At the hybrid DFT (HSE06) level, Li on Al's site next to Mg on Al's site in wurtzite AlN in P63mc (charge -1, spin 1, about Cs symmetry, nucleus: N with 2 Al at 1.85 Å, 1 Mg at 2.02 Å and 1 Li at 2.15 Å, with the most spin) shows a principal component of A(¹⁴N) with the smallest absolute value of -7.25 MHz, an intermediate-magnitude principal value of the ¹⁴N hyperfine tensor of -8.57 MHz, a largest-magnitude principal component of the nitrogen-14 hyperfine interaction of 44.1 MHz and a core spin-polarisation contribution to the ¹⁴N Fermi contact term of -17.6 MHz. According to hybrid DFT (HSE06), the Mg_B–N_B complex in h-BN in P6₃/mmc (at the measured lattice, charge 0, spin 1/2, about C1 symmetry, nucleus: N with 1 N at 1.41 Å and 2 B at 1.46 to 1.54 Å, 1.41 Å from the atom with the most spin) has a principal component of A(¹⁴N) with the smallest absolute value of -4.28 MHz, an intermediate-magnitude principal value of the ¹⁴N hyperfine tensor of -4.76 MHz, a largest-magnitude principal component of the nitrogen-14 hyperfine interaction of 7.91 MHz and a core spin-polarisation contribution to the ¹⁴N Fermi contact term of -3.04 MHz.